First-principles data

- (021) scrutinyite-type SnO2 surface: r²SCAN+rVV10 γ_surf 1.8 J/m2